DFT results

The Ti-P pair (Ti<sub>Si</sub>–P<sub>Si</sub>) in beta-trisilicon tetranitride (space group P6<sub>3</sub>/m, No. 176) (charge 0, C1 symmetry, local vibrational mode: the only one, mainly a stretch of N-P) was studied in PBEsol at r2SCAN's lattice (remark: may lie within the host's longitudinal optical band), where its ν<sub>harm</sub> equals 1137 1/cm.
Within HSE06 at r2SCAN's lattice, substitutional C on the O site (C<sub>O</sub>) in alpha-aluminum(III) oxide (charge +3, C1 symmetry, local vibrational mode: the highest of 2) (remark: its lab check passed, but had no case like this) is found to have a ν<sub>harm</sub> of 1092 1/cm.
The band of the symmetric Si-H stretch of SiH3 bonded to Ge (2 modes per cell) at the reacting site after the step Si2H6(g) → SiH3* + SiH3* (at the two atoms of one dimer (bare Ge and bare Ge)) on Ge(001)-(2×1):H surface (termination intact outside the sites involved) (slab model with a cell area of 2.6 nm²) was studied in r2SCAN+rVV10 (remark: the product may have lower forms), where its harmonic freq. (intensity-weighted avg.) equals 2198 1/cm, its Morse-estimated fundamental ν<sub>01</sub> equals 2120 1/cm and its harmonic frequency of the deuterated isotopologue (D replacing H) equals 1563 1/cm.
Within DFT (PBEsol), the band of the antisymmetric Si-H stretch of SiH2 bonded to two Si (one mode per cell) at the reacting site after the step Si2H6(g) → Si2H5* + H* (at the two atoms of one dimer (bare Si and bare Si)) on clean Si0.25Ge0.75(001)-2×1 (slab model with a cell area of 2.5 nm²) (remark: the product may have lower forms) is found to have a ν̃_harm of 2129 1/cm.
The band of the antisymmetric deformation of SiH3 bonded to Ge (2 modes per cell) at the reacting site after the step SiH3Cl(g) → SiH3* + Cl* (at the two atoms of one dimer (bare Ge and bare Ge)) on Si(001)-(2×1):H surface (termination intact outside the sites involved) (slab model with a cell area of 2.4 nm²) was studied in DFT (PBEsol) (remark: the product may have lower forms), where its harmonic freq. (intensity-weighted avg.) equals 888 1/cm.
Within DFT (PBEsol), the band of the antisymmetric N-H stretch of NH2 bonded to Mo (one mode per cell) at the reacting site after the step O-MoCl4* + NH3 → O-MoCl3(NH2)* + HCl (earlier: MoCl5 binds at O-H and loses Cl as HCl) on (101) surface of α-cristobalite SiO<sub>2</sub> with 4.9 Q³ silanols/nm² (slab model with a cell area of 1.6 nm²) (remark: such values missed their lab check in r2SCAN+rVV10; the product may have lower forms) is found to have a ν̃_harm of 3468 1/cm.
Within rev-vdW-DF2, the band of the umbrella of CH3 bonded to N (mixed with the antisymmetric deformation of CH3 bonded to N; 6 modes per cell) at the reacting site after the step N-H* + Hf(NMe2)4 → N-Hf(NMe2)3* + HNMe2 on AlN(10-10), with one NH2 on each top Al and one H on each top N (0.9 nm² cell) (remark: the product may have lower forms) is found to have a harmonic freq. (intensity-weighted avg.) of 1395 1/cm.
Within PBEsol at r2SCAN's lattice, the H-Mg pair (H<sub>i</sub>–Mg<sub>Hf</sub>) in ordered Hf<sub>0.5</sub>Zr<sub>0.5</sub>O<sub>2</sub> (space group Pc, No. 7) (polar orthorhombic phase, Hf and Zr in alternate (001) planes, charge -1, C1 symmetry, local vibrational mode: the 2nd highest of 2, a bend or wag of H across its bond to O) is found to have a ν<sub>harm</sub> of 877 1/cm.
Interstitial H in zinc-blende SiGe (space group F-43m) (an ordered alloy, charge +1, C3v symmetry, local vibrational mode: the highest of 3, an asymmetric Si-H-Ge stretch) was studied in HSE06 at r2SCAN's lattice (remark: rough, as the stretch pulls hard on its neighbours), where its harmonic mode frequency ω (64-site supercell, Brillouin zone sampled at one point) equals 2053 1/cm.
The band of the wag of CH2 bonded to C and S (mixed with the rock of CH3 bonded to C; one mode per cell) at the reacting site after the step EtSH → SEt* + H* (EtSH dissociates at a bond to H) on bare Cu(111) (0.9 nm² cell) was studied in rev-vdW-DF2 (remark: such values missed their lab check in r2SCAN+rVV10; the product may have lower forms), where its ν̃_harm equals 1209 1/cm.
The band of the N-H stretch of NH bonded to three Ti (12 modes per cell) on TiN(111), with a full layer of NH in the places of the next N (0.9 nm² cell) was studied in r2SCAN+rVV10 (remark: such values missed their lab check in r2SCAN+rVV10; an idealized termination), where its harmonic freq. (intensity-weighted avg.) equals 3488 1/cm, its Morse-estimated fundamental ν<sub>01</sub> equals 3321 1/cm and its harmonic frequency of the deuterated isotopologue (D replacing H) equals 2551 1/cm.
The O-C pair (O<sub>i</sub>–C<sub>i</sub>) in 4H-carborundum (space group P6<sub>3</sub>mc, No. 186) (4H polytype, charge +1, Cs symmetry, local vibrational mode: the 2nd highest of 4, shared by the defect's C and O) was studied in HSE06 at r2SCAN's lattice, where its ν<sub>harm</sub> equals 1122 1/cm.